Simulation summary

When N2(ads) → 2 N(ads) on Mo(321) covered with 12.6 NH nm⁻² (simulation cell of 1.11 nm² in the surface plane) is calculated with r²SCAN+rVV10//rev-vdW-DF2 (remark: the same calculation in rev-vdW-DF2 missed its lab check on clean surfaces' barriers; the barrier may be too high, as the path starts above the reactants' lowest state; the layer rearranges into a higher form than its reference, and a lower one may exist; any barrier to entering the layer is left out), the energy of the transition state relative to the gas-phase reactant is 0.16 eV.
When the elementary step *H2O2 → 2 *OH on Ir(111) in the presence of 2.9 preadsorbed PF3 species per nm² (simulation cell of 1.03 nm² in the surface plane) is calculated with rev-vdW-DF2 (remark: this method missed its lab check on clean surfaces' barriers; any barrier to entering the layer is left out), the energy of the transition state relative to the gas-phase reactant is -0.64 eV.
We ran optB88-vdW//rev-vdW-DF2 on the reaction Ni(tmeda)Cl2* → Ni(tmeda)Cl* + Cl* on Ni/Si-terminated NiSi(111) precovered with 2.6 Si per nm² (1.54 nm² cell, tmeda: tetramethylethylenediamine) (remark: the same calculation in rev-vdW-DF2 missed its lab check on clean surfaces' barriers; the surface itself rearranges; further bonds break past the saddle) and found that its energy of the transition state relative to the gas-phase reactant is -1.85 eV.
When the reaction HCHO* → CH2* + O* on Rh(111) precovered with 1.9 (Cp) per nm² (1.57 nm² cell) is calculated with rev-vdW-DF2 (remark: this method missed its lab check on clean surfaces' barriers; any barrier to entering the layer is left out), the energy of the transition state relative to the gas-phase reactant is -0.03 eV.
We ran RPBE//rev-vdW-DF2 on the reaction Ru(Me-amd)2(CO)2* → Ru(CH3NC(CH3)NCH2)(Me-amd)(CO)2* + H* on Ru(0001) precovered with 23.9 B per nm² (1.59 nm² cell, Me-amd: N,N'-dimethylacetamidinate) (remark: the saddle has no imaginary mode on a rigid slab; the surface itself rearranges; the search may have missed a lower arrangement of the layer) and found that its energy of the transition state relative to the gas-phase reactant is 0.39 eV.
When the reaction TiF4* → TiF3* + F* on Al-terminated γ-TiAl(110) precovered with 3.7 CH3CH(CH2)CH3 per nm² (simulation cell of 1.37 nm² in the surface plane) is calculated with RPBE//rev-vdW-DF2 (remark: the surface itself rearranges; may include a further rebuilding of the surface; any barrier to entering the layer is left out), the energy of the transition state relative to the gas-phase reactant is 0.92 eV.